First-principles data

* GaN (P63/mmc): PBE density 6.953 g/cm³, mean distance to the nearest neighbour 2.155 Å, lattice constant a 3.009 Å, lattice constant c 5.101 Å, shortest distance from Ga to another atom 2.155 Å; vs experiment: GaN (P63mc): density 6.1 g/cm³ (298 K)
* In3Ag2Au (Amm2), +2% strain applied along the [100] axis: PBE theoretical band gap 0.00 eV
* Ti2ZrHfO8 (Cm): PBEsol (remark: doubtful: this method may have relaxed the cell to another structure than the given one) theoretical smallest direct gap 2.754 eV
* Nb2TaCN2 (Imm2), biaxially strained by -2% in the (010) plane: PET-OMat-S (machine-learned potential) volume 10.9 Å³/atom
* TaSe2, nanosheet, same cell size and shape as TaS2: PBEsol density of states at the Fermi level 0.726 states/eV per atom
* Zr2Ba3O7 (I4/mmm): SevenNet-0 (machine-learned potential) volume 16.7 Å³/atom
* In2KCl3 (Immm): PBE volume 33.3 Å³/atom
* half-Heusler TiCoAs (F-43m), at 2.5 GPa: PBE volume 14.5 Å³/atom
* V2Te3S, nanosheet: PBEsol net moment 0.24 μB/atom
* TaBiSr2O6 (Amm2): PBEsol theoretical smallest direct gap 1.634 eV
* TaSi3C3Sn (Pmm2): PBEsol density of states within about 0.2 eV of the Fermi level 0.347 states/eV per atom
* WMo3S8 (Pmm2), biaxially strained by -1.6% in the (010) plane: CHGNet 0.3.0+D3(BJ) (machine-learned potential) volume 17.2 Å³/atom